Co5Ga4Mg (110) surface (P4/mmm, tetragonal), d_slab = 4.1 Å | PBEsol | DOS near EF (about ±0.2 eV): 1.230 states/eV per atom | spin polarization ratio near the Fermi energy: -64.40 % | maximum spin magnetic moment on a single atom: 1.458 Bohr magnetons
InSb3Se6 (P21/m), (010) surface, 8.2 Å film | LDA | EA: 4.3 eV
BiGe2Y2 (P4/mbm, tetragonal), point defect Va(Ge)^0, 30-atom supercell, referenced to the pure elements | r2SCAN | defect formation enthalpy ΔHf: 0.6 eV
CaSr2Zn9 (C2/m, monoclinic), point defect Va(Sr)^0, 36 atoms per supercell | r2SCAN | mean radial displacement of the defect's first coordination shell (positive outward): -0.007 Å | largest atomic shift in the host crystal: 0.404 Å
NbTi (110) surface (Pm-3m, cubic), d_slab = 4.6 Å | r2SCAN | surface formation energy: 2.0 J m-2
CaCuY2 (P4/mmm, tetragonal), point defect Li(Cu), sublattice concentration 1/8 | HSE06 | DOS near EF (about ±0.4 eV): 0.791 states/eV per atom
TiCuGeSi (P4/nmm), (101) surface, 10.0 Å film | HSE06 | calculated energy band gap: 0.0 eV
In5GaSe3S3 (P3m1), Pb substituting for Ga, 1 in 4 | rVV10 | energy of substitution: 1.3 eV
Al6N5P (R3, rhombohedral) | HSE06 | a: 5.590 Å | unit cell dimension c: 15.56 Å | mass per unit volume: 3.111 g/cm^3 | mean nearest-neighbour (NN) spacing: 1.934 Å | average nearest-neighbor distance around Al (CN = 3): 1.920 Å
cubic perovskite F3NiRb, point defect Li(Ni), sublattice concentration 1/6 | AM05 (remark: doubtful: the moment doesn't fit the electron count, so bands are partly filled on this k-mesh) | total spin moment per cell: 1.549 Bohr magnetons | maximum spin magnetic moment on a single atom: 1.562 Bohr magnetons
Cr2Si2Yb (100) surface (I4/mmm, tetragonal), d_slab = 5.6 Å | PBEsol (remark: doubtful) | E_vac − EF: 4.0 eV
Cd3HgS3Se (Amm2, orthorhombic) | PBEsol+D3 (remark: doubtful: it includes the strain energy of another functional's geometry) | ΔH_mix relative to Cd3HgS4 (Amm2) and Cd3HgSe4 (Amm2): 1.848 meV per atom
S3Se2TeZn6 (P3m1, trigonal), point defect Va(Zn)^0 (site 6 of 6), 36 atoms per supercell | r2SCAN | calculated maximum gap around the Fermi energy: 1.581 eV | calculated energy of the lowest unoccupied state relative to the highest occupied state: 0.000 eV
PdSe2 (Pa-3, cubic) | PBEsol | DOS near EF (about ±0.4 eV): 0.561 states/eV per atom
Au3Ca2Pd2 (110) surface (C2/m, monoclinic), d_slab = 12.0 Å | r2SCAN | E_vac − EF: 3.2 eV
AsHfPZr (P6_3mc, hexagonal), point defect Nb(Zr), sublattice concentration 1/8 | PBEsol | DOS near EF (about ±0.4 eV): 0.263 states/eV per atom
SSeZn2 (Pmn2_1, orthorhombic) | r2SCAN | volume per atom: 21 Å³/atom
Fe2Pd5 (001) surface (C2/c, monoclinic), d_slab = 7.0 Å | HSE06 | DOS near EF (about ±0.2 eV): 0.310 states/eV per atom | spin polarization ratio near the Fermi energy: -19.63 %
Cu2I4Zn (101) surface (I-42m, tetragonal), d_slab = 5.3 Å | r2SCAN | surface formation energy: 0.1 J m-2
Sc2Se3 (100) surface (P2_1/m, monoclinic), d_slab = 13.0 Å | LDA (remark: doubtful: it includes the strain energy of another functional's geometry) | surface formation energy: 0.8 J m-2
O4Pb3 (Pbam, orthorhombic), point defect Pt(Pb) (site 2 of 2), sublattice concentration 1/12 | r2SCAN | a: 7.015 Å | cell parameter along the b axis: 9.915 Å | unit cell dimension c: 3.482 Å | average of the 6 shortest interatomic distances from the doping site: 2.363 Å | relative variation of the volume per atom: 1.440 %
La3SrZn2 (P4/mmm, tetragonal), point defect Cu(Zn), sublattice concentration 1/8 | r2SCAN (remark: doubtful: the cells may be in different spin or electronic states, so their differences needn't come from the stated change) | energy of substitution: 0.2 eV
Nb3W (0001) surface (R-3m, rhombohedral), d_slab = 4.6 Å | HSE06 (remark: doubtful: it includes the strain energy of another functional's geometry) | surface formation energy: 2.9 J m-2
Fe5Si3 (P63/mcm) | PBEsol+DMFT | largest lasting magnetic moment of any d shell in the paramagnetic regime: 1.053 Bohr magnetons | largest instantaneous d-shell magnetic moment: 1.988 Bohr magnetons
As3Cd2KMg2 (R-3m, rhombohedral), point defect Va(As)^0 (4-fold site), 32-atom supercell, referenced to the pure elements | HSE06 (remark: doubtful: it includes the strain energy of another functional's geometry) | defect formation enthalpy ΔHf: 2.4 eV
stannite Cu2ZnSiTe4 (I-42m), Ag substituting for Si, 1 in 5 | PBEsol | energy of substitution: 0.6 eV
SrSnO2 (Pmmn) | LDA | volume per atom: 19 Å³/atom
Ba2Ga4PdPt3 (C222, orthorhombic), point defect Pd(Ga)^0 (site 1 of 3), 30-atom supercell, referenced to the pure elements | PET-MAD-S 1.6 (machine-learned potential) | defect formation enthalpy ΔHf: 0.6 eV
Nb4Mo3Rh (Pmmm), W substituting for Nb (next to 4 Mo and 4 Rh), 1 in 16 | r2SCAN+SOC (remark: doubtful: it includes the strain energy of another functional's geometry) | energy of substitution: 0.8 eV
hexagonal H3O3Y (0001) surface (P6_3/m, hexagonal), d_slab = 8.7 Å | HSE06 | calculated lowest direct band-gap energy E_dir: 5.479 eV
InIr2Mg (Fm-3m, cubic), point defect Cd(Mg), sublattice concentration 1/8 | PBEsol | DOS near EF (about ±0.4 eV): 0.368 states/eV per atom
Ga2GeMgN4 (100) surface (I-42m, tetragonal), d_slab = 4.6 Å | r2SCAN | E_vac − EF: 5.8 eV